Computed values

- rhombohedral manganese vanadium oxide MnVO2 (No. 166): r²SCAN+U max. atomic moment 4.21 μ_B, volume magnetization μ0M 0.00 T, energy advantage of parallel spin alignment over the best alternative arrangement -169 meV per magnetic atom
- orthorhombic osmium rhenium oxide OsRe3O8 (No. 71): r2SCAN (remark: the magnetic order is undecided) max. atomic moment 0.28 μ_B, volume magnetization μ0M 0.00 T, Fermi-level spin polarization magnitude 0.00 %, energy advantage of parallel spin alignment over the best alternative arrangement -1 meV per magnetic atom
- CoMnGaCrN4 (P4/nmm): r2SCAN (remark: the magnetic order is undecided) max. atomic moment 2.98 μ_B, volume magnetization μ0M 0.01 T, Fermi-level spin polarization magnitude 12 %, energy advantage of parallel spin alignment over the best alternative arrangement -36 meV per magnetic atom
- hexagonal lithium zirconium sulfide LiZr2S3 (No. 194): r2SCAN (remark: the magnetic order is undecided) max. atomic moment 0.12 μ_B, volume magnetization μ0M 0.06 T, Fermi-level spin polarization magnitude 38 %, energy advantage of parallel spin alignment over the best alternative arrangement 3 meV per magnetic atom
- Sr3GaO2 (P-6m2): r2SCAN (remark: the magnetic order is undecided) max. atomic moment 0.12 μ_B, volume magnetization μ0M 0.03 T, Fermi-level spin polarization magnitude 65 %
- orthorhombic calcium cobalt oxide Ca3Co2O5 (No. 31): r²SCAN+U max. atomic moment 2.46 μ_B, energy advantage of parallel spin alignment over the best alternative arrangement -73 meV per magnetic atom
- LiAl2Mo3O8 (R-3m): r²SCAN+U max. atomic moment 1.67 μ_B, volume magnetization μ0M 0.00 T
- orthorhombic intermetallic YV5Co3 (No. 51): r2SCAN max. atomic moment 1.73 μ_B, volume magnetization μ0M 0.18 T, Fermi-level spin polarization magnitude 18 %, energy advantage of parallel spin alignment over the best alternative arrangement -7 meV per magnetic atom
- trigonal gallium molybdenum oxide Ga2Mo4O9 (No. 147): r²SCAN+U max. atomic moment 1.72 μ_B, volume magnetization μ0M 0.00 T, energy advantage of parallel spin alignment over the best alternative arrangement -273 meV per magnetic atom
- monoclinic NbAsS5 (No. 12): r²SCAN+rVV10 max. atomic moment 0.26 μ_B, volume magnetization μ0M 0.00 T, energy advantage of parallel spin alignment over the best alternative arrangement -5 meV per magnetic atom
- tetragonal cobalt scandium zirconium oxide CoScZrO5 (No. 99): r²SCAN+U max. atomic moment 2.79 μ_B, volume magnetization μ0M 0.00 T, energy advantage of parallel spin alignment over the best alternative arrangement -223 meV per magnetic atom
- monoclinic uranium titanium carbide U2TiC2 (No. 12): r2SCAN (remark: the magnetic order is undecided) max. atomic moment 0.28 μ_B, volume magnetization μ0M 0.00 T, Fermi-level spin polarization magnitude 0.00 %, energy advantage of parallel spin alignment over the best alternative arrangement -1 meV per magnetic atom
- Mn3Au4O8 (P2/m): r²SCAN+U (remark: the magnetic order is undecided) max. atomic moment 2.85 μ_B, volume magnetization μ0M 0.00 T, Fermi-level spin polarization magnitude 0.00 %, energy advantage of parallel spin alignment over the best alternative arrangement -3.6 meV per magnetic atom
- orthorhombic TlFeO(CO3) (No. 29): r²SCAN+U max. atomic moment 3.76 μ_B, volume magnetization μ0M 0.00 T, energy advantage of parallel spin alignment over the best alternative arrangement -227 meV per magnetic atom
- hexagonal intermetallic Fe2AlSn (No. 183): r2SCAN max. atomic moment 2.37 μ_B, volume magnetization μ0M 0.00 T, Fermi-level spin polarization magnitude 0.00 %, energy advantage of parallel spin alignment over the best alternative arrangement -14 meV per magnetic atom
- FePd2Se2 (Ibam): OFR2 max. atomic moment 1.50 μ_B, volume magnetization μ0M 0.00 T, Fermi-level spin polarization magnitude 0.00 %, energy advantage of parallel spin alignment over the best alternative arrangement -27 meV per magnetic atom